First-principles data

| Crystal | Symmetry | System | Functional | Remark | Result | expt. |
|---|---|---|---|---|---|---|
| lithium niobate-type ZnGeO3 | - | substitutional Rh on the Ge site, substituted fraction x = 1/8 | SevenNet-0 (machine-learned potential) | - | substitution energy 2.99 eV | - |
| Pt2 Se10 Ta2 Ti1 | P1, triclinic | neutral Se self-interstitial, periodic cell with 30 atoms | r²SCAN+D3(BJ) | - | largest shift of a host atom 0.445 Å | - |
| Ag4 Au1 In1 | Cmmm, orthorhombic | - | r²SCAN+D3(BJ)+SOC | - | density of states within about 0.2 eV of the Fermi level 0.281 states/eV per atom | - |
| Ca2 Cu1 Rh3 Sb4 | P-4m2, tetragonal | neutral Sb vacancy defect (site 2 of 3), periodic cell with 30 atoms | DFT (PBEsol) | - | density of states within about 0.4 eV of the Fermi level 0.584 states/eV per atom | - |
| L12 MnPt3 | Pm-3m, cubic | substitutional Ge on the Mn site, substituted fraction x = 1/8 | PBEsol+DMFT | - | largest lasting moment of a d shell in the paramagnet 3.991 μB; largest instantaneous moment of a d shell 4.092 μB | - |
| (11-20) Ag1 Au2 Mg4 Rh1 surface | R-3m, rhombohedral | 9.1 Å slab | r2SCAN meta-GGA | - | mean distance to the nearest neighbour 2.697 Å; distance between the film's outermost nuclei 7.165 Å; shortest distance between two atoms 2.611 Å | - |
| Cu1 Ge2 Pt1 Sr1 | I-4m2, tetragonal | substitutional Si on the Ge site, substituted fraction x = 1/10 | BEEF-vdW | - | density of states within about 0.4 eV of the Fermi level 0.468 states/eV per atom | - |
| Ca2 Cd1 O3 | Immm, orthorhombic | - | HISS | - | calculated smallest direct gap 5.019 eV | - |
| BiIn3Se6 | P21/m | - | r²SCAN+D3(BJ) | - | lattice constant a 11.15 Å; lattice constant b 4.032 Å; lattice constant c 13.14 Å | - |
| TaIrO4 | C2/m | - | r²SCAN+D3(BJ)-ATM | - | electron effective mass 0.62 m_e | - |
| Ru3 Si2 V1 | P4/mmm, tetragonal | - | r2SCAN meta-GGA | doubtful | largest spin moment on one atom 1.135 μB | - |
| (001) Au2 Bi2 Ge1 surface | P-1, triclinic | 9.0 Å slab | r2SCAN meta-GGA | - | density of states within about 0.2 eV of the Fermi level 0.431 states/eV per atom | - |
| Cu1 Ga1 Ta4 | P4/mcc, tetragonal | substitutional W on the Ta site, substituted fraction x = 1/16 | SevenNet-0 (machine-learned potential) | - | substitution energy 0.28 eV | - |
| ZnCd7S2Se4Te2 | Imm2 | - | MACE-MPA-0 (machine-learned potential) | - | transverse speed of sound in a polycrystal 1.659 km/s; elastic Debye temperature 178.6 K | - |
| (11-20) Ge1 O6 Pb1 Te1 surface | P312, trigonal | 5.1 Å slab | N12 | - | calculated band gap 2.75 eV | - |
| (110) Mg1 Ta1 Ti1 surface | P4/nmm, tetragonal | 9.2 Å slab | HSEsol | - | calculated band gap 0.00 eV | - |
| fcc Fe | Fm-3m, cubic | - | DFT-LDA | - | density of states within about 0.4 eV of the Fermi level 1.791 states/eV per atom; spin polarisation near the Fermi level -17.23 %; largest spin moment on one atom 2.418 μB | ordered moment = 0.7 μB (fcc, for Fe, metastable fcc phase) |
| ScHfIr2 | P4/mmm | Ta substituting for Sc, 1 in 8 | r2SCAN meta-GGA | doubtful | density of states within about 0.4 eV of the Fermi level 0.605 states/eV per atom | - |
| (100) C1 Si2 surface | I-4m2, tetragonal | 8.1 Å slab | r2SCAN meta-GGA | - | work function 4.69 eV | - |
| anti-rutile Ti2N | - | substitutional Hf on the Ti site, Hf doping level: 12.5% | r²SCAN+SOC | - | density of states within about 0.4 eV of the Fermi level 0.461 states/eV per atom | - |
| Ag8Al7Sn | R-3m | middle pair | r2SCAN meta-GGA | doubtful | interaction energy of the pair (negative for attraction) -0.004 eV | - |
| NbW2S3Se3 | P3m1 | neutral S vacancy (site 3 of 3), 36-atom cell, from the pure elements | r²SCAN+SOC | doubtful: it includes the strain energy of another functional's geometry | formation energy 3.60 eV | - |
| Cu1 F3 | - | substitutional Br on the F site in a sheet, substituted fraction x = 1/24 | DFT (PBEsol) | doubtful: two programs disagree under PBEsol | substitution energy 1.32 eV | - |
| Ca1 Ga2 In2 Ti2 | Imm2, orthorhombic | - | SCAN+rVV10 | - | density of states within about 0.4 eV of the Fermi level 0.726 states/eV per atom; energy of mixing from CaTi2Ga4 and CaTi2In4 in the I4/mmm structure 34.98 meV/atom | - |
| Ba1 Ga2 Pt1 | R-3m, rhombohedral | - | DFT (PBEsol) | - | density of states within about 0.4 eV of the Fermi level 0.677 states/eV per atom | - |
| stannite Cu2ZnGeS4 | I-42m, tetragonal | substitutional Ir on the Cu site, substituted fraction x = 1/8 | rMS-RPBEl | doubtful: the moment doesn't fit the electron count, so bands are partly filled on this k-mesh | net spin moment of the cell 0.666 μB; largest spin moment on one atom 0.343 μB | - |
| (001) Co2 Sc5 surface | C2/c, monoclinic | 15.8 Å slab | SOGGA | doubtful: it includes the strain energy of another functional's geometry | surface energy 1.57 J/m2 | - |
| (110) Mo5 V4 surface | C2/m, monoclinic | 11.2 Å slab | r2SCAN meta-GGA | - | calculated band gap 0.00 eV | - |
| C5 Zr6 | C2/m, monoclinic | neutral interstitial B atom, C-rich environment, 33 atoms per supercell | r2SCAN meta-GGA | - | formation energy -0.12 eV | - |
| (100) Ga1 Ni2 Y2 surface | Immm, orthorhombic | 8.3 Å slab | DFT-LDA | doubtful: it includes the strain energy of another functional's geometry | surface energy 1.61 J/m2 | - |
| Cu4MnTe4 | I-42m | - | DFT-LDA | - | magnetic moment 0.37 μB/atom | - |
| Ba5Al5P | P-6m2 | neutral P vacancy, 44-atom cell, from the pure elements | r²SCAN+SOC | - | formation energy 2.87 eV | - |